Computed values

* monoclinic GeSiN₂O (P2₁), biaxially strained by +1.2% in the (001) plane: GGA-PBEsol total energy per atom referenced to zero strain 2.827 meV atom⁻¹, half-trace of the in-plane stress tensor (compression negative) 2.993 GPa
* B2NP (C2/m): rev-vdW-DF2 V/N 12.2 Å³/atom